Computed values

(1̄11)-oriented monoclinic HfO₂ after surface hydroxylation (2.3 × 10¹⁴ terminal and 2.3 × 10¹⁴ bridging OH groups/cm²), surface Hf atom (bonded to 6 O, and to Cl of the adsorbate; 1.6 Å below the adsorbate-free surface's top heavy atom; one of 2 alike) beside the adsorbed product of the step O-H* + SiCl4 → O-SiCl3* + HCl, at a coverage of 0.76/nm² / r2SCAN ΔSCF on r2SCAN+rVV10 geometries (remark: its lab check passed, but had no case like this; its calibration, in a metal, may not carry over; the product may have lower forms; less sure for a transition metal in a compound) / EB(Hf 4f7/2) (adsorbate-free surface E_vac = 0, calibrated to one experimental line) 21.57 eV